First-principles data

crystal; space group; case; theory; remark; net moment [μB/atom]
FeRuAu₂O₈; I4̄; -; HSE06 hybrid DFT; -; 0.09
Na2OsCl6; R-3; -; optPBE-vdW; -; 0.22
KNiGaF6; P312; spins 120° spiral; DFT-LDA; -; 0.00
TaV2MoO6; R3; +1.6% biaxial strain in the (0001) plane, other dimensions held; r2SCAN meta-GGA; doubtful: the cells may differ in a second way, such as a distortion that only some of them made, so their differences needn't come from the stated change; 0.50
GdCoPbSi₂; Aem2; -; DFT (PBEsol); -; 1.38
Sn2VSe5Te; P3m1; -; rev-vdW-DF2; -; 0.14
iron monostannide; P6/mmm; -; MS2; -; 0.98
Ti₂Co₃Ni₂Al₃; P4mm; -; MS0; -; 0.39